Calculated properties

## α-Ta2C (P-3m1)
DFT-PBE results
density of states within about 0.2 eV of the Fermi level: 0.230 states/eV per atom
mean Fermi velocity: 4.624 10⁵ m/s